DFT results

Calculations on a (110) slab of ordered Hf0.5Zr1.5Pd (P4mm, tetragonal) (4.7 Å film) with DFT-r2SCAN yield an average nearest-neighbor distance ⟨dNN⟩ of 2.706 Å, a film thickness measured between the outermost atomic centers of 2.644 Å and a closest atom–atom distance of 2.650 Å.

Calculations on a (100) slab of AlNiScN (P4/nmm, tetragonal) (6.6 Å film) with DFT-r2SCAN yield an average nearest-neighbor distance ⟨dNN⟩ of 2.064 Å, a film thickness measured between the outermost atomic centers of 5.685 Å and a closest atom–atom distance of 1.880 Å.

With DFT-PBEsol, we obtain for the (010) surface of CrIr5 (Cmmm) (11.4 Å film) an average nearest-neighbor distance ⟨dNN⟩ of 2.586 Å, a film thickness measured between the outermost atomic centers of 9.220 Å and a closest atom–atom distance of 2.538 Å.

Calculations on a (010) film of RbAg2Cl3 (about 8 Å thick (on the ordered crystal's own axes), with Na for the outermost Ag) with DFT-PBEsol yield an average nearest-neighbor distance ⟨dNN⟩ of 2.711 Å, a thickness excluding van der Waals radii of 5.809 Å and a nearest-neighbour separation between a substitutional atom and the host film of 2.598 Å.

With DFT-r2SCAN, we obtain for a (101) slab of Ti2Ge (I4/mcm, tetragonal) (15.6 Å film) an average nearest-neighbor distance ⟨dNN⟩ of 2.612 Å, a film thickness measured between the outermost atomic centers of 14.20 Å and a closest atom–atom distance of 2.534 Å.

Calculations on a (100) slab of CuIrBa (C2/m, monoclinic) (21.2 Å film) with DFT-r2SCAN yield an average nearest-neighbor distance ⟨dNN⟩ of 2.692 Å, a film thickness measured between the outermost atomic centers of 19.59 Å and a closest atom–atom distance of 2.436 Å.

With DFT-PBEsol, we obtain for a (100)-oriented slab of SnInPd2Sr (about 9 Å thick (on the ordered crystal's own axes), with Ge for the outermost Sn) an average nearest-neighbor distance ⟨dNN⟩ of 2.669 Å, a thickness excluding van der Waals radii of 7.211 Å and a nearest-neighbour separation between a substitutional atom and the host film of 2.438 Å.

Calculations on the (100) surface of Ba2ZnBi2 (Cmc21) (9.7 Å film) with DFT-PBEsol yield an average nearest-neighbor distance ⟨dNN⟩ of 2.993 Å, a film thickness measured between the outermost atomic centers of 7.933 Å and a closest atom–atom distance of 2.711 Å.

Calculations on a nanosheet of CrCoS2Br2 (P21/m, monoclinic) (2 layers) with r2SCAN+rVV10 yield an average nearest-neighbor distance ⟨dNN⟩ of 2.339 Å, a thickness excluding van der Waals radii of 13.72 Å and a mean interlayer distance of 7.989 Å.

With DFT-r2SCAN, we obtain for a (101) slab of Al5CuRu4 (P4/mmm, tetragonal) (11.8 Å film) an average nearest-neighbor distance ⟨dNN⟩ of 2.510 Å, a film thickness measured between the outermost atomic centers of 11.08 Å and a closest atom–atom distance of 2.436 Å.

With DFT-r2SCAN, we obtain for a (100) slab of Al2GaCu5 (I4/mmm, tetragonal) (4.2 Å film) an average nearest-neighbor distance ⟨dNN⟩ of 2.506 Å, a film thickness measured between the outermost atomic centers of 2.239 Å and a closest atom–atom distance of 2.495 Å.

Calculations on a (10-10) slab of HfSc2B6 (P6/mmm, hexagonal) (4.7 Å film) with DFT-r2SCAN yield an average nearest-neighbor distance ⟨dNN⟩ of 1.978 Å, a film thickness measured between the outermost atomic centers of 3.401 Å and a closest atom–atom distance of 1.674 Å.

Calculations on a (0001) slab of NiPd3Sb8 (R-3, rhombohedral) (3.7 Å film) with DFT-r2SCAN yield an average nearest-neighbor distance ⟨dNN⟩ of 2.721 Å, a film thickness measured between the outermost atomic centers of 1.795 Å and a closest atom–atom distance of 2.689 Å.

With DFT-HSE06, we obtain for a (001) slab of MoBaO4 (P21/m, monoclinic) (14.9 Å film) an average nearest-neighbor distance ⟨dNN⟩ of 1.887 Å, a film thickness measured between the outermost atomic centers of 12.74 Å and a closest atom–atom distance of 1.737 Å.

With DFT-r2SCAN, we obtain for a (010) slab of Y2CaTe3 (Immm, orthorhombic) (9.2 Å film) an average nearest-neighbor distance ⟨dNN⟩ of 3.022 Å, a film thickness measured between the outermost atomic centers of 6.686 Å and a closest atom–atom distance of 2.891 Å.

Calculations on a (100)-oriented slab of GaPd2Mn (about 8 Å thick ({110} on the underlying tetragonal axes), with Cd for the outermost Ga) with DFT-PBEsol yield an average nearest-neighbor distance ⟨dNN⟩ of 2.634 Å, a thickness excluding van der Waals radii of 6.567 Å and a nearest-neighbour separation between a substitutional atom and the host film of 2.768 Å.

With DFT-HSE06, we obtain for a (110) slab of ZrCuTlSe3 (Cmcm, orthorhombic) (3.7 Å film) an average nearest-neighbor distance ⟨dNN⟩ of 2.485 Å, a film thickness measured between the outermost atomic centers of 2.230 Å and a closest atom–atom distance of 2.315 Å.

Calculations on a (110)-oriented slab of Pd2Pt4Nb (about 11 Å thick (on the ordered crystal's own axes), with Zn for the outermost Pd) with DFT-PBEsol yield an average nearest-neighbor distance ⟨dNN⟩ of 2.626 Å, a thickness excluding van der Waals radii of 9.791 Å and a nearest-neighbour separation between a substitutional atom and the host film of 2.545 Å.

With DFT-r2SCAN, we obtain for a (110) slab of BiAgSr2 (Fm-3m, cubic) (11.2 Å film) an average nearest-neighbor distance ⟨dNN⟩ of 3.389 Å, a film thickness measured between the outermost atomic centers of 8.532 Å and a closest atom–atom distance of 3.344 Å.

Calculations on a (10-10) slab of InPdBa (P-62m, hexagonal) (20.1 Å film) with DFT-r2SCAN yield an average nearest-neighbor distance ⟨dNN⟩ of 2.951 Å, a film thickness measured between the outermost atomic centers of 19.79 Å and a closest atom–atom distance of 2.759 Å.

Calculations on a (001) slab of wolframite-type NbGaO4 (4.9 Å film) with DFT-HSE06 yield an average nearest-neighbor distance ⟨dNN⟩ of 1.846 Å, a film thickness measured between the outermost atomic centers of 4.083 Å and a closest atom–atom distance of 1.795 Å.

With r2SCAN+rVV10, we obtain for a nanosheet of 1T-CoSe2 (3 layers) an average nearest-neighbor distance ⟨dNN⟩ of 2.348 Å, a thickness excluding van der Waals radii of 13.11 Å and a mean interlayer distance of 5.244 Å.

Calculations on a (001) slab of CuNi (C2/m, monoclinic) (11.5 Å film) with DFT-PBEsol yield an average nearest-neighbor distance ⟨dNN⟩ of 2.412 Å, a film thickness measured between the outermost atomic centers of 10.84 Å and a closest atom–atom distance of 2.374 Å.

Calculations on a (100) slab of MoMg3N4 (C2/m, monoclinic) (9.0 Å film) with DFT-HSE06 yield an average nearest-neighbor distance ⟨dNN⟩ of 1.942 Å, a film thickness measured between the outermost atomic centers of 6.937 Å and a closest atom–atom distance of 1.838 Å.

Calculations on a (010) slab of PbHfCa2O6 (P21/c, monoclinic) (5.8 Å film) with DFT-HSE06 yield an average nearest-neighbor distance ⟨dNN⟩ of 2.066 Å, a film thickness measured between the outermost atomic centers of 4.979 Å and a closest atom–atom distance of 1.928 Å.

Calculations on the (100) surface of MgNiSn2 (Cmmm) (11.5 Å film) with DFT-r2SCAN yield an average nearest-neighbor distance ⟨dNN⟩ of 2.610 Å, a film thickness measured between the outermost atomic centers of 9.285 Å and a closest atom–atom distance of 2.577 Å.

Calculations on a (001) slab of rock-salt NpAs (8.6 Å film) with DFT-PBEsol yield an average nearest-neighbor distance ⟨dNN⟩ of 2.814 Å, a film thickness measured between the outermost atomic centers of 5.926 Å and a closest atom–atom distance of 2.765 Å.

Calculations on a (110) slab of Pt2Mg3Ba2 (C2/m, monoclinic) (8.0 Å film) with DFT-r2SCAN yield an average nearest-neighbor distance ⟨dNN⟩ of 2.752 Å, a film thickness measured between the outermost atomic centers of 7.233 Å and a closest atom–atom distance of 2.618 Å.

With DFT-r2SCAN, we obtain for a (110) slab of ordered La2AsTe0.5S0.5 (Imma, orthorhombic) (6.1 Å film) an average nearest-neighbor distance ⟨dNN⟩ of 2.983 Å, a film thickness measured between the outermost atomic centers of 3.961 Å and a closest atom–atom distance of 2.844 Å.

With DFT-r2SCAN, we obtain for the (100) surface of MoAl4 (I4/m) (9.8 Å film) an average nearest-neighbor distance ⟨dNN⟩ of 2.660 Å, a film thickness measured between the outermost atomic centers of 9.305 Å and a closest atom–atom distance of 2.616 Å.

Calculations on the (010) surface of GaAl4P4As (Cm) (3.9 Å film) with DFT-HSE06 yield an average nearest-neighbor distance ⟨dNN⟩ of 2.296 Å, a film thickness measured between the outermost atomic centers of 2.640 Å and a closest atom–atom distance of 2.279 Å.

With DFT-PBEsol, we obtain for a (001)-oriented slab of Al2NiSc (about 13 Å thick, with Zn for the outermost Al) an average nearest-neighbor distance ⟨dNN⟩ of 2.463 Å, a thickness excluding van der Waals radii of 12.42 Å and a nearest-neighbour separation between a substitutional atom and the host film of 2.416 Å.